Simulation summary

- GaN, P_N–N_i, charge +1, atom: Ga with 3 N at 1.87 to 2.26 Å, 1 P at 2.11 Å and 2 Ga at 2.59 to 2.62 Å, part of the defect: HSE06 ΔSCF on r²SCAN geometries (remark: such values missed their lab check, which had only other elements) core-level Ga 2p binding-energy shift (relative to the perfect crystal) 0.75 eV
- Ge–H bond cleavage in the germanium cluster model GeH(GeH3)2-H by OH⁻ in aqueous solution, no further explicit waters, etchant at 1 mol/L, direct path with no adduct: ωB97M-V/SMD//B3LYP-D4 (remark: this method missed its lab check; no saddle was found, so a constrained structure stands in for it; with so few waters the separated reactants lie too high, so the etchant seems too reactive) Gibbs energy of the first transition state relative to the separated reactants (Ge-O forms and Ge-H breaks, 25 °C) 79.9 kJ/mol
- amorphous In-Zn oxide (In:Zn = 2:1), O atom (bonded to 3 In and 1 Zn; to 4 In without the defect; 3.63 Å from the defect) at interstitial H (charge -1; as a hydroxyl; nearest metals Zn at 2.2 Å, In at 2.6 Å, Zn at 2.9 Å, In at 3.1 Å and In at 3.1 Å): HSE06 on r²SCAN geometries (remark: such values missed their lab check; a learned potential made the glass; the structure isn't a minimum in HSE06; it may ionize in a larger cell; metals trap two of the electrons, and in HSE06 such forms are almost never as stable as charge +1; includes a lasting rearrangement of the glass) quadrupole coupling C_Q of ¹⁷O 2.38 MHz
- the reaction NH3* + Br* → NH2* + HBr* on N/Ti-terminated TiN(100): harmonic transition-state theory on optB88-vdW//rev-vdW-DF2 (remark: the same calculation in rev-vdW-DF2 missed its lab check on barriers; freeing the products takes more than this barrier; a lower minimum lies just before the saddle; no saddle was found on the path; a reactant or product has no intact minimum) log10 of the forward rate constant in s⁻¹ (200 °C, per site at unit coverages) -6.6, log10 of the forward rate constant in s⁻¹ (300 °C, per site at unit coverages) -3.0, log10 of the forward rate constant in s⁻¹ (400 °C, per site at unit coverages) -0.4
- clean α-Al2O3(0001) surface, C atom (in C2H5; bonded to 2 H and C, and to Al of the surface) of reacted ZnEt2 (split into C2H5Zn (on O) and C2H5 (on Al)), surface coverage 0.73 nm⁻²: PBEsol ΔSCF on r²SCAN+rVV10 geometries (remark: not checked against measurements; other products may be lower) core-level C 1s binding-energy shift (relative to C bonded to 2 H, C and Zn in gaseous ZnEt2) -1.72 eV
- amorphous In-Ga-Zn oxide (In:Ga:Zn = 4:2:3), Ga atom (bonded to 4 O; 2.71 Å from the defect) at an O vacancy holding one H (charge -1; as H on metal; the missing O was bonded to 1 In, 1 Ga and 2 Zn; nearest metals Zn at 1.6 Å, In at 2.0 Å, In at 2.2 Å, Zn at 2.3 Å and Ga at 3.0 Å): LAK on r²SCAN geometries (remark: such values missed their lab check; a learned potential made the glass; it may ionize in a larger cell; metals trap two of the electrons, and in HSE06 such forms are almost never as stable as charge +1) quadrupole coupling C_Q of ⁷¹Ga 20.3 MHz
- gas-phase dissociative electron attachment e⁻ + MeSO3H → CH2SO2OH⁻ + H, parent molecule: methanesulfonic acid: r²SCAN-D4//ωB97X-D3(BJ) (remark: not checked against measurements) thermochemical threshold energy at 0 K 2.05 eV
- gas-phase dissociative ionization e⁻ + Ga(O)Me → GaO⁺ + CH3 + 2 e⁻: ωB97M-V//ωB97X-D3(BJ) (remark: not checked against measurements) thermochemical threshold energy at 0 K 12.68 eV
- gallium zinc oxide (amorphous, 1 Ga per 1 Zn), Zn atom (bonded to 5 O; 2.99 Å from the defect) at an O vacancy (charge +2; the missing O was bonded to 2 Ga and 2 Zn; nearest metals Ga at 2.5 Å, Zn at 2.6 Å, Zn at 3.0 Å, Ga at 3.1 Å and Zn at 3.1 Å): HSE06 on r²SCAN geometries (remark: such values missed their lab check; a learned potential made the glass) quadrupole coupling C_Q of ⁶⁷Zn -15.3 MHz
- single Cu adatom on suspended graphene with a tetravacancy made by removing one C atom and its three neighbours, each of its 6 edge atoms terminated by one H, at its final position after adsorption: r²SCAN+rVV10 (remark: this method missed its lab check) distance from the sheet's mid-plane 1.05 Å
- bond scission step Si(CH3)2(OC(CH3)(CHC(CH3)(O)))(ad) → Si(CH3)(OC(CH3)(CHC(CH3)(O)))(ad) + CH3(ad) at the (0001) face of Co: rev-vdW-DF2 (remark: this method missed its lab check) activation barrier from the adsorbed reactant 0.53 eV
- SiHCl3 adsorbate on the silicon-terminated (112) face of tetragonal-phase MoSi2: r²SCAN+rVV10//rev-vdW-DF2 (remark: the same calculation in rev-vdW-DF2 missed its lab check on binding energies) harmonic free energy of adsorption at 10 Pa (200 °C) 0.78 eV, harmonic free energy of adsorption at 10 Pa (300 °C) 1.01 eV, harmonic free energy of adsorption at 10 Pa (400 °C) 1.24 eV
- HfZrO4 (space group Pc), Si on Hf's site, polar orthorhombic phase, Hf and Zr in alternate (001) planes, charge -1, spin 1/2, about C1 symmetry, nucleus: Zr with 7 O at 2.09 to 2.29 Å, 3.34 Å from the atom with the most spin: HSE (remark: the isotropic part lacks core polarization) axial ⁹¹Zr hyperfine coupling b (A∥ = a + 2b) -0.74 MHz
- a-SiO2 (4.1 OH/nm²), reaction [C2H5O]* + MoCl5 → Cl* + [C2H5O]MoCl4 at a full inhibitor layer of ethanol (bound by EtOH + OH* → C2H5O* + H2O; 3.4 per nm²), less one molecule per cell,, 1.45 nm² supercell, gas pressure 10 Pa: transition-state theory on rev-vdW-DF2//r²SCAN+rVV10 (remark: not checked against measurements; one patch of a glass that a learned potential made; the slab has a lower form; with estimated vibrations) log10 of the rate constant of the reaction from the adsorbed state in s⁻¹ (400 °C) 2.6
- protonolysis reaction SiH2Cl2(g) + N2H4(g) → SiHCl2NHNH2(g) + H2(g): PW6B95-D3(BJ)//ωB97X-D3(BJ) reaction enthalpy at 298 K -63.1 kJ/mol
- (2×2)-O_hcp/Ru(0001) at θ_O = 0.25, Si atom (bonded to 3 H and N; Si-N 1.74 Å; one of 2 alike) of intact adsorbed trisilylamine, surface coverage 0.99 nm⁻²: RPBE ΔSCF on r²SCAN+rVV10 geometries (remark: not checked against measurements; at best metastable, as a reacted form is lower) core-level Si 2p3/2 binding-energy shift (relative to Si bonded to 3 H and N in gaseous SiH3(NSi2H6), after adding the adsorbate-free surface's work function) -0.98 eV
- the gas-phase reaction Hf(CH3O)3Cp + SiH3OH → Hf(OSiH3)(CH3O)3 + CpH, second reactant: a molecular model of a lone silanol, in its smallest model; surface modeled: silica: ωB97M-V//ωB97X-D3(BJ) (remark: not checked against measurements) reaction enthalpy at 298 K -16.2 kJ/mol, Gibbs energy of reaction at 100 °C and 1 bar -25.0 kJ/mol, Gibbs energy of reaction at 200 °C and 1 bar -26.1 kJ/mol, Gibbs energy of reaction at 300 °C and 1 bar -27.0 kJ/mol, Gibbs energy of reaction at 400 °C and 1 bar -27.6 kJ/mol
- 3R-MoS2 (space group R3m), F_S, Wyckoff 3a site with 3 Mo neighbours, mean distance 2.40 Å, chemical potentials set to the elemental phases: HSE (remark: not checked against measurements) formation energy with Fermi level in mid gap -0.37 eV, most stable charge with Fermi level in mid gap 0.00 e, formation energy with Fermi level at valence band top (charge +1) -0.87 eV, formation energy with Fermi level at valence band top (charge 0) -0.37 eV, formation energy with Fermi level at valence band top (charge -1) 0.88 eV
- O vacancy in amorphous In–Ga–Zn–O with a cation ratio In:Ga:Zn of 1:3:6, structure 3, 154 atoms per cell, E_F = E_C, μ = ½E(O2): HISS (remark: a learned potential made the glass; not checked against measurements) formation energy at the most stable site (charge +2) 4.21 eV, formation energy at the most stable site (charge 0) 3.18 eV
- Σ25 (430)[001] symmetric tilt grain boundary in CsCl-type RuAl: r²SCAN (remark: not checked against measurements; may depend on the cell's size) work of separation 3.68 J/m²
- sinoite (N2OSi2), Sb_Si, charge 0, spin 1/2, about C1 symmetry, nucleus: Si with 1 O at 1.60 Å and 3 N at 1.69 to 1.75 Å, 3.07 Å from the atom with the most spin: DD-PBE0 on HSE06 geometries (remark: the isotropic part lacks core polarization) isotropic ²⁹Si hyperfine coupling a 7.57 MHz, axial ²⁹Si hyperfine coupling b (A∥ = a + 2b) -1.34 MHz
- S⁺ fragment ion production via e⁻ + MoSF3 → MoF3 + S⁺ + 2e⁻ in the gas phase: ωB97M-V//ωB97X-D3(BJ) (remark: not checked against measurements) thermochemical threshold energy at 0 K 14.01 eV
- gaseous Mo(allyl), name: (allyl)molybdenum: CCSD(T)//ωB97X-D3(BJ) (remark: not checked against measurements; a ground state's spin is unsure) adiabatic electron affinity 0.71 eV, anion vertical detachment energy 0.68 eV
- TaN(001)/m-HfO2(001)/TaN(001) stack, Ta atom (bonded to 1 O at 2.21 Å, 5 N at 2.22 to 2.32 Å and 1 Ta at 2.78 Å; in the electrode's outer plane) in a stack: r²SCAN ΔSCF (remark: atoms' shifts narrowly missed their lab check; one small model of the interface; the stack has a lower, rebuilt form) difference of the Ta 4f binding energy from that of gaseous TaF5 (the solid's counted from the Fermi level, and the gas's from the vacuum level) -11.73 eV, core-level Ta 4f binding-energy shift (relative to the mean line inside the electrode) 0.21 eV